Cadmium at the silicon position in zinc-blende Ge$_{0.5}$Si$_{0.5}$ (ordered model, q = -2, n$_{def}$ = 1×10²⁰ cm⁻³, without phonon-carrier scattering) was studied in r2SCAN + T-matrix and Boltzmann transport (remark: this method missed its lab check on dopants that give free carriers; the real, disordered material conducts heat much less well), where its lattice thermal conductivity at 300 K (with only the defect's mass change) equals 61.0 W/(m K) and its lattice thermal conductivity at 300 K (with only the defect's force-constant change) equals 57.3 W/(m K).
Tungsten at the gallium position in β-Ga$_{2}$O$_{3}$ (octahedral Ga site, charge state +2, 1 unpaired electron, no phonon–free-carrier scattering, 1×10²⁰ cm⁻³, direction-averaged) was studied in r2SCAN + T-matrix and Boltzmann transport (remark: this method missed its lab check on dopants that give free carriers; the defect's scattering is probably a little low; leaves out scattering by the defect's spin or reorientation), where its lattice thermal conductivity at 300 K (with only the defect's force-constant change) equals 16.2 W/(m K).
Gadolinium at the zinc position in zinc indium gallium oxide ZnInGaO$_{4}$ [R3m, rhombohedral] (ordered approximant, 1e20 defects/cc, each with charge +1, excl. free-carrier scattering, directional avg.) was studied in r2SCAN + T-matrix and Boltzmann transport (remark: this method missed its lab check on dopants that give free carriers; the defect's scattering is probably a little low; the real, disordered material conducts heat much less well), where its lattice thermal conductivity at 300 K (free paths limited by boundaries to 20 nm) equals 4.85 W/(m K), its lattice thermal conductivity at 300 K (free paths limited by boundaries to 100 nm) equals 7.50 W/(m K) and its lattice thermal conductivity at 300 K (free paths limited by boundaries to 1000 nm) equals 11.1 W/(m K).
Within r2SCAN + T-matrix and Boltzmann transport, carbon at the nitrogen position in hexagonal InN (zero charge, 1 unpaired e⁻, directional avg.) (remark: this method missed its lab check; leaves out scattering by the defect's spin or reorientation; rough, as its electronic state depends on the k-points; sensitive to a small gap between the defect's levels) is found to have a lattice thermal conductivity at 300 K (1e17 defects/cm³) of 118 W/(m K), a lattice thermal conductivity at 300 K (1e18 defects/cm³) of 116 W/(m K), a lattice thermal conductivity at 300 K (1e19 defects/cm³) of 102 W/(m K), a lattice thermal conductivity at 300 K (1e20 defects/cm³) of 56.4 W/(m K) and a lattice thermal conductivity at 300 K (1e21 defects/cm³) of 16.6 W/(m K).
Within HSE06 (partly with r2SCAN force constants) + T-matrix and Boltzmann transport, titanium at the aluminum position in wurtzite AlN (charge state -1, 2 unpaired electrons, free-carrier scattering neglected, defect concentration 1 × 10²⁰ cm⁻³, directionally averaged) (remark: the same calculation in r2SCAN missed its lab check on dopants that give free carriers; the defect's scattering is probably a little low; leaves out scattering by the defect's spin or reorientation) is found to have a lattice thermal conductivity at 300 K (free paths limited by boundaries to 20 nm) of 28.8 W/(m K), a lattice thermal conductivity at 300 K (free paths limited by boundaries to 100 nm) of 58.9 W/(m K) and a lattice thermal conductivity at 300 K (free paths limited by boundaries to 1000 nm) of 95.1 W/(m K).
Within PBEsol (partly with r2SCAN force constants) + T-matrix and Boltzmann transport, calcium at the carbon position in 4H-SiC [P6$_{3}$mc, hexagonal] (4H, Ca displaced from the h C lattice site, +3 charge state, 1 unpaired electron, no free-carrier scattering, defect density 1×10²⁰ /cm³, directional average) (remark: the same calculation in r2SCAN missed its lab check on dopants that give free carriers; leaves out scattering by the defect's spin or reorientation; may not be converged in the phonon mesh; rough, as its electronic state depends on the k-points) is found to have a lattice thermal conductivity at 300 K (with only the defect's mass change) of 293 W/(m K).
Within HSE06 (partly with r2SCAN force constants) + T-matrix and Boltzmann transport, tantalum at the aluminum position in zinc-blende AlP [F-43m, cubic] (1×10²⁰ cm⁻³ of defects in the +2 charge state, neglecting phonon-carrier scattering) (remark: the same calculation in r2SCAN missed its lab check on dopants that give free carriers; from a small supercell, whose images affect the defect strongly) is found to have a lattice thermal conductivity at 300 K (with only the defect's mass change) of 40.2 W/(m K).
Within PBEsol (partly with r2SCAN force constants) + T-matrix and Boltzmann transport, strontium at the silicon position in beta-Si$_{3}$N$_{4}$ [P6$_{3}$/m, hexagonal] (orientationally averaged, 1×10²⁰ cm⁻³ defects in the -2 charge state, Sr displaced on relaxation into an interstitial–vacancy-like pair, without phonon–carrier scattering) (remark: the same calculation in r2SCAN missed its lab check on dopants that give free carriers; the defect's scattering is probably a little low; this method makes the pure crystal's conductivity far too high) is found to have a lattice thermal conductivity at 300 K (with only the defect's force-constant change) of 64.2 W/(m K).